DFT results

With HSE06, we obtain for Hg16Cd15PdO16Se16 (space group P1) a calculated band gap of 0.3 eV.